HSE06 gives monoclinic Al$_2$GaP$_2$Sb (space group Cm, #8) a theoretical E$_{gap}$ of 1.44 eV.

r2SCAN gives V$_\text{O}^{×}$ (site 1 of 2) in trigonal OZr$_2$ (space group P$\bar{3}$1m, #162) (27-site supercell) an average outward displacement of the defect's nearest neighbors of 0.036 Å and a largest atomic shift in the host crystal of 0.050 Å.

HSE06 predicts that Au substituting for Pt (site 3 of 4) in MnFe4Pt4Ni (space group P4mm) (25% Au) (remark: not the ground state) has an electronic density of states near the Fermi level (within about 0.4 eV) of 0.346 states/eV per atom, a spin polarization near E$_F$ of -41.32 %, a net spin magnetic moment per cell of 19.48 μB and a maximum spin magnetic moment on a single atom of 4.234 μB.

r2SCAN predicts that Pt$_\text{Co}$ (site 1 of 3) in orthorhombic B$_4$Co$_5$La$_2$ (space group Fmmm, #69) (1 of 15 replaced) has an electronic density of states near the Fermi level (within about 0.4 eV) of 0.468 states/eV per atom.

r2SCAN gives a neutral In-on-Cu antisite in Cu3In7 (space group Im-3m) (40-atom cell, Cu-rich) an E$_f$ of 0.81 eV.

MACE-MPA-0 (machine-learned potential) gives Vac$_\text{C}^{×}$ (site 1 of 3) in rhombohedral C$_5$Hf$_4$V (space group R$\bar{3}$m, #166) (vs. pure elements, 30 atoms/cell) an E$_f$ of 1.30 eV.

r2SCAN gives V2O3 (space group C2/m) a mean nearest-neighbour (NN) distance of vanadium for a coordination number of 4 of 1.965 Å.

PET-MAD-S 1.6 (machine-learned potential) gives monoclinic BiIrSe (space group P2$_1$/c, #14) a B$_0$ of 121 GPa.

r2SCAN+SOC gives the (100) face of orthorhombic AuTa$_5$ (space group Cmmm, #65) (3.4 Å thick layer) (remark: doubtful) an electronic density of states near the Fermi level (within about 0.2 eV) of 1.074 states/eV per atom.

GAM predicts that a neutral Ge-on-Co antisite (site 2 of 2) in CoGeO3 (space group C2/c) (40-atom cell) has a net spin magnetic moment per cell of 21 μB and a maximum spin magnetic moment on a single atom of 2.615 μB.

r2SCAN+D3(BJ)-ATM predicts that the (11$\bar{2}$0) face of hexagonal KLuO$_2$ (space group P6$_3$/mmc, #194) (5.0 Å thick layer) has an E$_{vac}$ − E$_{CBM}$ of 1.25 eV.

r2SCAN predicts that O$_\text{F}$ (next to 1 Ga) in Ag$_2$F$_7$GaMg weberite (1 of 28 replaced) has an energy of substitution of 2.60 eV.